Computed values

PBE predicts that AlCo2Ti (space group No. 123) has a lowest optical phonon at the zone centre (negative if imaginary) of 188.1 cm⁻¹.
PBEsol gives Ge3Si (space group No. 12) a lowest optical phonon at the zone centre (negative if imaginary) of 51.57 cm⁻¹.
PET-OMat-S (machine-learned potential) gives Zn2CuNi (space group No. 47) (-2.4% biaxial strain in the (010) plane) a lowest optical phonon at the zone centre (negative if imaginary) of 118.2 cm⁻¹.
r2SCAN predicts that TiAl2BaO6 (space group No. 155) has a lowest optical phonon at the zone centre (negative if imaginary) of -325.3 cm⁻¹.
PBEsol gives IrRhO4 (space group No. 65) (at 8 GPa) a lowest optical phonon at the zone centre (negative if imaginary) of 138.4 cm⁻¹.
PET-OMAD-S (machine-learned potential) gives AlGaAg2S4 (space group No. 82) (+2.4% biaxial strain in the (001) plane) a lowest optical phonon at the zone centre (negative if imaginary) of 35.70 cm⁻¹.
PBE gives willemite-II Si3N4 (+1.12% shear strain between [001] and [110]) a lowest optical phonon at the zone centre (negative if imaginary) of 276.4 cm⁻¹, a mean electronic relative permittivity of 4.693 and a long-wavelength refractive index (mean over directions) of 2.166. In experiments on unstrained Si3N4 (amorphous), the refractive index is 2.05 (298 K). In experiments on unstrained Si3N4 (phase not stated), the electronic permittivity is 4.
PET-OMat-S (machine-learned potential) gives AlIn7P3Sb5 (space group No. 156) a lowest optical phonon at the zone centre (negative if imaginary) of 18.24 cm⁻¹.
PBE predicts that InZnNiP (space group No. 156) has a lowest optical phonon at the zone centre (negative if imaginary) of 43.69 cm⁻¹.
Tersoff (force field) gives Ge5Si (space group No. 156) (+2.25% biaxial strain in the (11-20) plane, other dimensions held) a lowest optical phonon at the zone centre (negative if imaginary) of 92.90 cm⁻¹.
PET-OMat-S (machine-learned potential) predicts that Pd2LaSi (space group No. 166) has a lowest optical phonon at the zone centre (negative if imaginary) of 76.75 cm⁻¹.
r²SCAN+rVV10 predicts that B2AsSb (space group P3m1) has a lowest optical phonon at the zone centre (negative if imaginary) of 110.6 cm⁻¹.
PET-OMat-S (machine-learned potential) gives Pb2Ru2Th (space group No. 139) a lowest optical phonon at the zone centre (negative if imaginary) of -32.56 cm⁻¹.
LDA gives SnHfO4 (space group No. 65) (on the lattice of HfGeO4) a lowest optical phonon at the zone centre (negative if imaginary) of -145.1 cm⁻¹, a mean electronic relative permittivity of 4.262 and a long-wavelength refractive index (mean over directions) of 2.064.
PBEsol predicts that InScN2 (space group No. 166) (+1.2% biaxial strain in the (0001) plane) has a lowest optical phonon at the zone centre (negative if imaginary) of 128.6 cm⁻¹.
PBEsol gives Ag5Cl3I2 (space group No. 71) a lowest optical phonon at the zone centre (negative if imaginary) of 19.58 cm⁻¹.